Computed values

AsS₃Y₄ (space group I4/mmm) by r2SCAN => density of electronic states g(E) within roughly 0.2 eV on either side of the Fermi level 0.393 states/eV per atom